Calculated properties

Q: What does r²SCAN+rVV10 give for Al$_{2}$Se$_{3}$ in Imm2 (calculated at 600 K)?
A: The cubic forces at classical thermal displacements percent of harmonic is 24, the four phonon percent of heat carrying phonons scattering is 21 and the tunnelling percent of conductivity is 2.

Task: estimate the r²SCAN with spin–orbit coupling result for AgVTeO$_{6}$ in P-31c (remark: The undoped crystal's own electrons and holes change the coefficient by 10 μV/K or more up to 10¹⁹ per cm³ at 300 K, up to 10²⁰ at 600 K and up to 10²¹ at 900 K, and the second set's often at heavier doping and lower temperature too. Those values, of which some even have their sign reversed, hang on the gap, and on giving electrons and holes the same relaxation time. r2SCAN usually makes a gap too narrow. HSE06 gives these bands a gap of 1.08 eV).
Answer: undoped Seebeck coefficient (a, 300 K) -157 μV/K, undoped Seebeck coefficient (a, 600 K) -130 μV/K, undoped Seebeck coefficient (a, 900 K) -119 μV/K, undoped Seebeck coefficient (c, 300 K) 392 μV/K, undoped Seebeck coefficient (c, 600 K) 333 μV/K and undoped Seebeck coefficient (c, 900 K) 312 μV/K

Task: estimate the HSE06 with spin–orbit coupling result for holes in BaGeTeO$_{6}$ in P-6c2.
Answer: Seebeck coefficient at 600 K (doping 1e+18 per cm³) 773 μV/K, Seebeck coefficient at 600 K (doping 1e+19 per cm³) 574 μV/K, Seebeck coefficient at 600 K (doping 1e+20 per cm³) 378 μV/K and Seebeck coefficient at 600 K (doping 1e+21 per cm³) 192 μV/K

Q: What does HSE06 with spin–orbit coupling give for YAgSe2 in P-421m?
A: The undoped conductivity over relaxation time (a, 900 K) is 3.2e-05 ×10¹⁸ per Ω m s and the undoped conductivity over relaxation time (c, 900 K) is 4.3e-05 ×10¹⁸ per Ω m s.

Q: What does r2SCAN meta-GGA give for bixbyite La$_{2}$O$_{3}$ (calculated at 300 K)?
A: The median free path (heat carriers) is 98 nm, the median speed (heat carriers) is 2.5 km/s and the median lifetime (heat carriers) is 29 ps.

Task: estimate the r2SCAN meta-GGA result for CuAuF$_{6}$ in P2$_{1}$/c.
Answer: isochoric specific heat at 298 K 0.458 J/(g K)

Task: estimate the r²SCAN+rVV10 result for Sr$_{2}$CaP$_{4}$ in Fdd2.
Answer: isochoric specific heat at 298 K 0.472 J/(g K)

Task: estimate the r2SCAN meta-GGA result for Na$_{4}$Mg(SCN)$_{6}$ in P-31c.
Answer: rms displacement at 298 K (Na, c) 0.175 Å, rms displacement at 298 K (Na, perpendicular to c) 0.196 Å, rms displacement at 298 K (Mg, c) 0.138 Å, rms displacement at 298 K (Mg, perpendicular to c) 0.132 Å, rms displacement at 298 K (C, c) 0.149 Å and rms displacement at 298 K (C, perpendicular to c) 0.146 Å

Q: What does r²SCAN with spin–orbit coupling give for In$_{2}$AlSb$_{3}$ in I-4m2 (remark: The undoped crystal's own electrons and holes change the coefficient by 10 μV/K or more up to 10¹⁹ per cm³ at 900 K, and the second set's often at heavier doping and lower temperature too. Those values hang on the gap, and on giving electrons and holes the same relaxation time. r2SCAN usually makes a gap too narrow. HSE06 gives these bands a gap of 0.70 eV)?
A: The undoped Seebeck coefficient (300 K) is -608 μV/K, the undoped Seebeck coefficient (600 K) is -323 μV/K and the undoped Seebeck coefficient (900 K) is -243 μV/K.

Q: What does r²SCAN with spin–orbit coupling give for SrSi7P10 in P1 (remark: The undoped crystal's own electrons and holes change the coefficient by 10 μV/K or more up to 10¹⁹ per cm³ at 900 K, and the second set's often at heavier doping and lower temperature too. Those values hang on the gap, and on giving electrons and holes the same relaxation time. r2SCAN usually makes a gap too narrow. HSE06 gives these bands a gap of 1.36 eV)?
A: The undoped carriers of each sign (600 K) is 6.8e+15 per cm³ and the undoped carriers of each sign (900 K) is 3.7e+17 per cm³.

Task: estimate the r²SCAN+rVV10 result for BaAu$_{2}$SiS$_{4}$ in I222 (calculated at 300 K).
Answer: median speed (heat carriers along the best direction) 1.2 km/s and median lifetime (heat carriers along the best direction) 9.6 ps

Task: estimate the r2SCAN meta-GGA result for Cu$_{2}$SnSeS$_{2}$ in Cmc2$_{1}$.
Answer: states at Fermi level with spin-orbit coupling 0.005 per eV per atom